We ran r²SCAN on K3SrCaY3Mn4O16 (space group No. 11) and found that its largest atomic moment is 2.34 μB, its magnetisation is 0.00 T and its lead of parallel spins over the best other order is -3 meV per magnetic atom.
We ran r²SCAN on Ga2TeSe (space group No. 160) and found that its bulk modulus is 20 GPa.
We ran r²SCAN on ThAg2As2 (space group P-3m1) and found that its bulk modulus is 87 GPa.
When Y7Cu16Sc8BTe32 (space group No. 8) is calculated with HSEsol, the density is 5.99 g/cm³ and the energy above competing phases is 63 meV/atom.
When La4Pt9Ga24 (space group No. 12) is calculated with r²SCAN, the energy of formation is -0.78 eV per atom.
When hollandite-type KMn4O8 is calculated with GGA-PBEsol, the volume is 10.2 Å³ per atom.
When AgFe(CO3)(SeO3) (space group No. 146) is calculated with r2SCAN+U+rVV10, the net moment is 0.00 μB per atom.
We ran r²SCAN on Ca2Ni17 (space group No. 166) and found that its bulk modulus is 153 GPa.
We ran HSE on SrCa3SnSi (space group No. 166) and found that its calculated least direct gap is 0.75 eV, its calculated band gap with spin-orbit coupling is 0.73 eV, its density is 2.80 g/cm³ and its energy above competing phases is 61 meV/atom.
We ran r²SCAN on Ti5Pt2B8 (space group No. 47) and found that its calculated band gap is 0.00 eV.
We ran r²SCAN on CsBaBiTeO6 (space group No. 129) and found that its bulk modulus is 68 GPa.
We ran r²SCAN on NiTi9O15 (space group No. 2) and found that its volume is 10.3 Å³ per atom.
When Heusler TiMnCo2 (space group Fm-3m) is calculated with the RPA on formation and cohesion (on r2SCAN's orbitals) (remark: from hcp Ti, α-Mn and ferromagnetic hcp Co), the formation energy by the RPA is -0.25 eV per atom.
We ran r2SCAN+rVV10 on CuHgI3 (space group No. 20) and found that its net moment is 0.00 μB per atom.
When SrHfN2 (space group No. 129) is calculated with r2SCANh, the net moment is 0.00 μB per atom.
When the (010) surface of Zn2SnGeN4 (space group Pmn21) is calculated with r2SCAN+rVV10, the ionization potential is 5.50 eV.
We ran r2SCAN+rVV10 on CsPt3Ga4 (space group P4/mmm) and found that its volume is 22.3 Å³ per atom.
We ran r2SCAN+rVV10 on the (21-1) facet of K3BiO (space group No. 11) and found that its surface energy is 0.33 J/m².
We ran r²SCAN on the (101) surface of Mg4Co7Ge (space group Amm2) and found that its surface energy is 1.66 J/m².
We ran r2SCANh on HgAl16Sn7O32 (space group Pm) and found that its net moment is 0.00 μB per atom.
We ran r²SCAN on the (021) facet of Tm2Rh3Ge5 (space group No. 15) and found that its work function is 3.57 eV.
When the (021) facet of Nb2S (space group No. 42) is calculated with r2SCAN+D4, the surface energy is 2.03 J/m².
We ran r²SCAN on the (001) facet of Hf2ZnN (space group No. 63) and found that its work function is 3.52 eV.
When Mn2AlC (space group No. 164) is calculated with r²SCAN, the net moment is 0.00 μB per atom.